Q: What does HSE03 give for a freestanding sheet of ordered Sn0.5Ge0.5SSe (P2/m) (3 layers thick)?
A: The calculated minimum vertical band gap is 0.838 eV.

Q: What does DFT-LDA give for neutral P on the Al site (next to 4 As) in BAl3P2As2 (P3m1) (32-site supercell, all Δμ = 0 relative to the elemental phases) (remark: doubtful: it includes the strain energy of another functional's geometry)?
A: The E_form is 2.18 eV.

Q: What does GFN1-xTB (tight binding) give for ordered AlAs0.75P0.25 (P-43m)?
A: The VRH shear modulus G is 30.44 GPa, the aggregate Young's modulus Y (VRH) is 79.52 GPa, the maximum phonon frequency at Γ (simulation cell) is 386.2 cm^-1, the ΔE_mix vs. F-43m AlP and F-43m AlAs is -20.06 meV per atom, the Hill-averaged Poisson ratio is 0.306 and the empirical-model Hv is 4.596 GPa.

Q: What does DFT (PBEsol) give for the (110) facet of ZnAgPt2 (P4/mmm) (8.1 Å thick film)?
A: The DOS within ~0.2 eV of E_F is 0.478 states/eV per atom.

Task: estimate the DFT (PBE) result for the (010) facet of ordered PbS0.2Se0.4Te0.4 (R3m) (6.6 Å thick film) (remark: doubtful: it includes the strain energy of another functional's geometry).
Answer: specific surface energy 0.40 J m-2

Task: estimate the r2SCAN meta-GGA result for S-site P in Zr2CS MAX phase (P63/mmc) (1 out of 8).
Answer: a 3.432 Å, lattice parameter c 12.20 Å, doped-site bond distance d_avg, averaged over the 6 nearest neighbours 2.672 Å and relative change in mean atomic volume 0.197 %

Task: estimate the DFT-LDA result for CdHg2Zn2Te5 (Cm).
Answer: calculated minimum vertical band gap 0.161 eV

Task: estimate the DFT (PBE) result for Mo3Cr2TiN6 (P-31m).
Answer: DOS within ~0.4 eV of E_F 0.503 states/eV per atom, DOS spin polarization near E_F 19.57 % and largest on-site spin moment 1.047 μ_B

Task: estimate the DFT (PBEsol) result for Zr8SiCN6 (C2/m) (remark: doubtful: the cell and its end members may not have kept one structure).
Answer: ΔE_mix vs. P2/m Zr4CN3 and P2/m Zr4SiN3 46.60 meV per atom

Q: What does PET-OMAD-S (machine-learned potential) give for the (11-20) facet of ilmenite NaSbO3 (R-3) (8.0 Å thick film)?
A: The specific surface energy is 1.08 J m-2.

Task: estimate the DFT-LDA result for the (11-20) facet of MnTe (P63/mmc) (8.3 Å thick film) (remark: not the ground state; doubtful: it includes the strain energy of another functional's geometry).
Answer: specific surface energy 0.79 J m-2

Q: What does DFT (PBEsol) give for Se-site Bi in a sheet of ordered AlTe0.5Se0.5 (1 out of 9)?
A: The a is 3.938 Å, the thickness between the outermost atoms is 5.107 Å, the doped-site bond distance d_avg, averaged over the 3 nearest neighbours is 2.702 Å and the ΔA_atom/A_atom is 2.128 %.

Task: estimate the DFT (PBEsol) result for a neutral As vacancy (site 2 of 2) in CoAs2 (P-1) (36-atom supercell).
Answer: mean outward NN displacement Δr around the defect 0.061 Å and max. displacement of host atoms 0.139 Å

Q: What does DFT-LDA give for the (010) facet of Al3CoTaTi (Amm2) (5.6 Å thick film) (remark: doubtful: it includes the strain energy of another functional's geometry)?
A: The specific surface energy is 2.25 J m-2.

Q: What does DFT-LDA give for In-site Zn in GaInO3 (R32) (with 25% zinc)?
A: The total magnetic moment per cell is 0.996 μ_B and the largest on-site spin moment is 0.156 μ_B.

Task: estimate the revPBE result for a neutral Ga vacancy in normal spinel Ga2CoO4 (28-atom supercell) (remark: doubtful).
Answer: calculated largest E_g near the Fermi energy 0.324 eV
In the lab, Ga2CoO4 (Fd-3m) shows an optical gap of 3.55 eV (single crystal, melt-grown bulk, ellipsometry).